Calculated properties

Formula; Case; Theory; Remark; Calculated pre-recoil slab bandgap [eV]
fluorinated (-111)-oriented surface of monoclinic-phase HfO2 with fluorine at 18.3 atoms per square nanometre; recoil ejection of O from the surface, kick 25° from the outward normal at a random open azimuth to the O atom, which has 3 O-Hf bonds to the surface and lies 1.84 Å below the highest atom, 1.31 nm² cell at 0 K; r2SCAN; on a coarse k-mesh that may miss the band edges; 5.45
Cl-passivated Si(111) (one Cl per top-layer Si); recoil ejection of Cl from the surface, T = 0 K, cell area A = 1.15 nm², outward recoil ⊥ surface, outermost Cl bound to 1 surface Si; r2SCAN; on a coarse k-mesh that may miss the band edges; 1.36